Computed values

According to DD-PBE0 + transition-state theory with r2SCAN prefactors, chlorine interstitial in low-density a-InGaZnO4 with a density of 5.53 g cm⁻³ (averaged over sites) (remark: a learned potential made the glass; not checked against measurements; a lower hop is often missed; one hop doesn't show how mobile it is) has a log10 of the Cl hopping rate in s⁻¹ over the lowest barrier, charge state -1, at 100 °C of -0.4, a log10 of the Cl hopping rate in s⁻¹ over the lowest barrier, charge state -1, at 250 °C of 3.5 and a log10 of the Cl hopping rate in s⁻¹ over the lowest barrier, charge state -1, at 400 °C of 5.7.